[PBE0] ScAlN₂ in R3̄m: calculated E_gap = 2.3 eV
[DFT (PBEsol)] low quartz (SiO₂): calculated E_gap = 5.6 eV [experimental value: band gap 9.0 eV (quartz, approximate)]